Calculated properties

formula & symmetry & case & method & remark & result \\
\hline
In4Ga2PAs5 & P1 & neutral As_i, pure-element reservoirs, 36-atom supercell & GAM & doubtful: it includes the strain energy of another functional's geometry & energy of formation 3.35 eV \\
TiPtSi & Pnma & Zr_Ti, 1/8 substitution & DFT-r2SCAN & - & ΔE_sub -0.34 eV \\
(001) barite-type TlO4Cl surface & - & 11.2 Å thick film & DFT-HSE06 & - & EA 2.15 eV \\
(100) La2Mn2O3Se2 surface & I4/mmm & 4.0 Å thick film & DFT-PBEsol & not the ground state & surface energy γ 0.73 J m-2 \\
anticotunnite dilithium oxide & - & Fe_Li (3-fold site), 1/16 substitution & DFT-r2SCAN & - & total spin moment ms of the cell 3 Bohr magnetons; largest single-site spin moment (m_max) 2.789 Bohr magnetons \\
Na2LaYTe3S & Pm & - & PET-OMat-S (machine-learned potential) & - & bulk modulus 24 GPa \\
(11-20) V4InC2Sb surface & P-6m2 & 7.7 Å thick film & HISS & - & work function Φ 4.08 eV \\
(001) Pt8Te surface & I4/mmm & 5.9 Å thick film & DFT-r2SCAN & - & surface energy γ 1.60 J m-2 \\
InSbS & Cm & two-dimensional (2D) nanosheet, 1-layer-thick film & rev-vdW-DF2 & - & formation energy from the elements -0.18 eV/atom \\
RhCoZnAl & F-43m & - & DFT-HSE06 & - & D(E) averaged from about 0.2 eV below to about 0.2 eV above EF 0.256 states/eV per atom; mean carrier speed at the Fermi energy 8.486 10⁵ m/s \\
Cs2BrClF2 & I4mm & - & RS-DDH & - & calculated max. energy gap near EF 6.130 eV; calculated gap between the highest occupied and lowest unoccupied levels 6.130 eV \\
Ba2Ir3O8 & C2/m & neutral O vacancy (site 2 of 3), 26-atom cell & EV93 & doubtful: the average over energy may be far from the value at the Fermi level itself, and can even change the other way & D(E) averaged from about 0.4 eV below to about 0.4 eV above EF 0.477 states/eV per atom \\
(110) IrRhGe4 surface & I41/amd & 4.2 Å thick film & HSE12+SOC & - & calculated band gap Eg 0.00 eV \\
Pt2In3 & P-3m1 & - & rMS-RPBEl & - & D(E) averaged from about 0.4 eV below to about 0.4 eV above EF 0.241 states/eV per atom \\
GaAlSb2 & I-42d & B substituting for Al, 1 in 10 & DD-PBE0 & - & calculated max. energy gap near EF 1.044 eV; calculated gap between the highest occupied and lowest unoccupied levels 1.044 eV \\
RbMgH2F & P4/mmm & neutral H_i, pure-element reservoirs, 40-atom supercell & MACE-MPA-0 (machine-learned potential) & - & energy of formation 1.52 eV \\
MgZnAl & P31m & neutral Al_Zn (next to 3 Al and 6 Mg), 27-site supercell & DFT-HSE06 & - & D(E) averaged from about 0.4 eV below to about 0.4 eV above EF 0.259 states/eV per atom \\
Nb14RuPt & Cmmm & neutral H_i, 32-site supercell & r²SCAN+SOC & - & D(E) averaged from about 0.4 eV below to about 0.4 eV above EF 0.849 states/eV per atom \\
La2Pd3AgP4 & P-4m2 & As_P (site 3 of 3), doped with 25% arsenic & HISS & - & D(E) averaged from about 0.4 eV below to about 0.4 eV above EF 0.247 states/eV per atom \\
(100) YAuCuSi2 surface & I-4m2 & 12.1 Å thick film & DFT-r2SCAN & - & work function Φ 4.21 eV \\
SiSbTe3 & R-3 & two-dimensional (2D) nanosheet, 1-layer-thick film & vdW-DF2 & - & E_vac − E_VBM 5.09 eV \\
Sr2FeAlO6 & P4/mmm & - & DFT-PBEsol & doubtful & D(E) averaged from about 0.4 eV below to about 0.4 eV above EF 0.333 states/eV per atom; DOS spin polarization near EF -8.34 % \\
Ta6Nb & - & (100)-oriented film, slab thickness ca. 10 Å, Miller indices {210} referred to the underlying cubic lattice & DFT-PBEsol & - & D(E) averaged from about 0.2 eV below to about 0.2 eV above EF 1.274 states/eV per atom \\
Sn5Si3Ge2 & Cm & - & DFT-HSE06 & doubtful: it includes the strain energy of another functional's geometry & formation energy from the elements 0.12 eV/atom \\
(110) Y2Sc2AlN5 surface & C2/m & 12.1 Å thick film & r²SCAN+rVV10 & - & EA 2.16 eV \\
MgTi2C & R-3m & - & PET-MAD-S 1.6 (machine-learned potential) & - & lowest q = 0 optical phonon frequency ν_opt (minus sign if imaginary) 141.2 cm-1 \\
ordered GaTe0.5Se0.5 & - & neutral Vac_Te in a sheet, 32-site supercell & r²SCAN+D3(BJ) & - & EA 4.19 eV \\
ScPt2In & - & (110)-oriented film, approx. thickness 7 Å, Sn instead of the outermost In & DFT-PBEsol & doubtful & D(E) averaged from about 0.2 eV below to about 0.2 eV above EF 0.458 states/eV per atom \\
Sc3Rh4Zn & R-3m & (10-10) surface, 6.4 Å film & DFT-HSE06 & - & calculated band gap Eg 0.00 eV \\
(100) CaFeNiSi2 surface & I-4m2 & 11.6 Å thick film & DFT-r2SCAN & doubtful & D(E) averaged from about 0.2 eV below to about 0.2 eV above EF 0.467 states/eV per atom; DOS spin polarization near EF 17.16 %; largest single-site spin moment (m_max) 2.478 Bohr magnetons \\
Rb4CdCl6 & R-3c & Cs_Rb (8-fold site), 1/16 substitution & DFT-HSE06 & - & ΔE_sub -0.06 eV \\
CrPdAs & P-62m & - & DFT-PBEsol & - & volume per atom 14.7 Å^3/atom \\